- tetragonal Al₄CoRh₃ (space group P4/mmm), neutral rhodium on the aluminum site (8-fold site), 32-atom simulation cell: DFT-PBEsol density of states within about 0.4 eV of the Fermi level 0.440 states/eV per atom, spin polarisation near the Fermi level 2.74 %, net spin moment of the cell 0.708 μB, largest spin moment on one atom 0.217 μB
- rhombohedral InPd₅ (space group R32): MS-PBEl density of states within about 0.4 eV of the Fermi level 1.028 states/eV per atom
- orthorhombic Mg₄Au₃ (space group Fmmm): DFT-r2SCAN density of states within about 0.4 eV of the Fermi level 0.300 states/eV per atom
- cubic ZnAuLaCa (space group F4̄3m): DFT-PBEsol density of states within about 0.4 eV of the Fermi level 0.672 states/eV per atom
- triclinic Sn₂Ge₅ (space group P1̄), phosphorus-on-germanium substitution (site 2 of 5), sublattice concentration 1/20: DFT-PBEsol density of states within about 0.4 eV of the Fermi level 0.165 states/eV per atom
- orthorhombic GaBa₅Si₂ (space group Fmmm), potassium-on-barium substitution (13-fold site), sublattice concentration 1/20: DFT-r2SCAN density of states within about 0.4 eV of the Fermi level 0.849 states/eV per atom
- orthorhombic PdLaGe₂ (space group Cmcm): DFT-PBEsol density of states within about 0.4 eV of the Fermi level 0.416 states/eV per atom
- trigonal B₆N₃P₂As (space group P3m1), neutral nitrogen on the phosphorus site (site 2 of 2), 48-atom simulation cell: MN12-SX density of states within about 0.4 eV of the Fermi level 0.015 states/eV per atom
- tetragonal AuPd₂Cr (space group P4/mmm), neutral chromium vacancy defect, 32-atom simulation cell: r²SCAN+rVV10 density of states within about 0.4 eV of the Fermi level 0.889 states/eV per atom, spin polarisation near the Fermi level 49.02 %, net spin moment of the cell 24.91 μB, largest spin moment on one atom 3.640 μB
- monoclinic Cu₃MgSr₃ (space group P2₁/m), neutral copper vacancy defect (9-fold site), 28-atom simulation cell: DFT-PBEsol density of states within about 0.4 eV of the Fermi level 0.615 states/eV per atom
- tetragonal Al₂Ga₈RhIr (space group I422): SCAN density of states within about 0.4 eV of the Fermi level 0.341 states/eV per atom
- cubic AuHf₃N (space group Pm3̄m), neutral gold vacancy defect, 40-atom simulation cell: DFT (LDA) density of states within about 0.4 eV of the Fermi level 0.597 states/eV per atom
- A15 AuTa₃, bismuth-on-tantalum substitution, sublattice concentration 1/24: DFT-HSE06 density of states within about 0.4 eV of the Fermi level 0.759 states/eV per atom
- Ni5PdC2 (space group C2): BEEF-vdW density of states within about 0.4 eV of the Fermi level 0.577 states/eV per atom
- rhombohedral Ga₂B₅P₆Sb (space group R3m), neutral gallium vacancy defect (4-fold site), 42-atom simulation cell: DFT-PBEsol density of states within about 0.4 eV of the Fermi level 0.136 states/eV per atom
- monoclinic Pt₅Pd₃Zr₄Mg₄ (space group Cm): DFT-HSE06 density of states within about 0.4 eV of the Fermi level 0.474 states/eV per atom, energy of mixing from MgZrPd2 and MgZrPt2 in the P63/mmc structure -17.26 meV/atom